Calculated properties

r2SCAN run on clean Si(100)-p(2×2) buckled-dimer surface after addition of 0.8 HCl per nm², recoil ejection of SiCl from the surface, outward momentum normal to the surface imparted to the entire SiCl moiety, attached via 3 Si–Si bonds with its Si lying 1.94 Å beneath the topmost atom, 1.18 nm² simulation cell, 0 K (remark: Bader's method divides the host's own bonds unreliably) finished: net atomic charge from Bader analysis of the Si atom about to be kicked = 0.60 e, mean Bader charge ⟨q_Si⟩ of its bonding partners before the recoil = 0.28 e